Simulation summary

an adatom of fluorine on the (111)-oriented palladium surface (1.7 F atoms/nm², most stable site) was studied in BEEF-vdW on rescaled rev-vdW-DF2 geometries (remark: the same calculation in rev-vdW-DF2 missed its lab check on pure metals), where its ΔE_ads(F) referenced to HF(g) − ½ H₂(g), exothermic negative equals 0.46 eV.

an adatom of phosphorus on the (111)-oriented molybdenum surface (1.9 P atoms/nm², most stable site) was studied in rev-vdW-DF2 (remark: this method missed its lab check on pure metals), where its energy change on dissociating gaseous PH₃ into one P adatom and 3/2 H₂(g) (negative if energy is released) equals -2.60 eV.

Within HSE06-D3(BJ) on r2SCAN+rVV10 geometries, one Ar atom on free-standing graphene with a 16-atom hole (four rings, fused as in pyrene) whose 10 rim atoms are replaced by O (remark: r2SCAN+rVV10 missed its lab check on the few such cases measured) is found to have an energy of the physisorbed state relative to the separated adsorbate and surface of -0.080 eV.

atomic B on Si-terminated t-WSi₂(112) (1.2 B atoms/nm², most stable site) was studied in rev-vdW-DF2 (remark: this method missed its lab check on pure metals; metastable, as a structure with a displaced host atom lies lower), where its energy change on dissociating gaseous BH₃ into one B adatom and 3/2 H₂(g) (negative if energy is released) equals 0.14 eV.

one Ar atom on free-standing monolayer 1H-MoS₂ with two S vacancies, one in each face and as close as they can be was studied in HSE06-D3(BJ) on r2SCAN+rVV10 geometries (remark: r2SCAN+rVV10 missed its lab check on the few such cases measured), where its energy of the physisorbed state relative to the separated adsorbate and surface equals -0.189 eV.

Within BEEF-vdW on rescaled rev-vdW-DF2 geometries, an adatom of carbon on the (101̄1)-oriented ruthenium surface (1.5 C atoms/nm², most stable site) (remark: the same calculation in rev-vdW-DF2 missed its lab check on pure metals) is found to have a ΔE_ads(C) vs. CH₄(g) − 2 H₂(g) (< 0 exothermic) of 0.70 eV.

Within rev-vdW-DF2, the carbon atom adsorbed on the Al termination of NiAl(100) (1.5 C atoms/nm², most stable site) (remark: this method missed its lab check on pure metals; the clean slab may be magnetic) is found to have a ΔE_ads(C) vs. CH₄(g) − 2 H₂(g) (< 0 exothermic) of 1.11 eV.